MoSSe in Cm was studied in rev-vdW-DF2 (remark: doubtful: it includes the strain energy of another functional's geometry), where its heat of formation equals -0.86 eV atom⁻¹.